Formula  Symmetry  Theory  Result  lab value
Th3Al2C4  P2/m  DFT (r2SCAN)  total magnetic moment per atom 0.00 Bohr magnetons per atom  -
TaO2  P21/c  r2SCAN+rVV10  E_f -2.90 eV per atom  -
LiNiZnSb  F-43m  DFT (r2SCAN)  total magnetic moment per atom 0.00 Bohr magnetons per atom  -
InPbPSe  P3m1  rev-vdW-DF2  E_f -0.21 eV per atom  -
ilmenite-type TiSnO3  -  r2SCAN+rVV10  volume per atom 15.2 Å³ per atom  -
Nb6PtAg  Pm-3  DFT-PBE  E_f -0.12 eV per atom  -
ilmenite-type MgSnO3  R-3  hybrid DFT (HSE06)  calculated bandgap 4.59 eV  MgSnO3 (phase not stated): optical gap = 3.38 eV (film, direct allowed, spray-deposited from 1:1 Mg:Sn solution, annealed at 500 C, Tauc plot)
SbF3  Ama2  r2SCAN+D3  E_f -2.49 eV per atom  formation enthalpy = -216.6 kcal/mol (298 K)
Si2B3O4N3  P1  DFT (r2SCAN)  total magnetic moment per atom 0.00 Bohr magnetons per atom  -
La3In4Ge  I4/mcm  PBEsol, at 300 K with vibrations  vibrationally corrected PBEsol equilibrium volume at 300 K 27.72 Å³ per atom  -
NaPb7S8  Fm-3m  DFT-PBEsol  volume per atom 24.9 Å³ per atom  -
Hf3Zr3N  R3  PBEsol, at 300 K with vibrations  vibrationally corrected PBEsol equilibrium volume at 300 K 19.56 Å³ per atom  -
LiLaC  P42/mmc  DFT (r2SCAN)  volume per atom 19.2 Å³ per atom  -
Rb2PdCl4  P4/mmm  r2SCAN+rVV10  total magnetic moment per atom 0.00 Bohr magnetons per atom  -
δ-YH2  -  DFT-PBEsol  ρ(300 K) 12.8 μΩ cm  -
Ta3O7F  Cmm2  HSE06+D3  ε∞ 4.60; lowest optical phonon frequency at Γ 49 cm⁻¹; maximum phonon frequency ω_max at Γ (with NAC) 1006 cm⁻¹; maximum principal-axis Born charge Z* for Ta 9.50 e; largest principal refractive index 2.36  -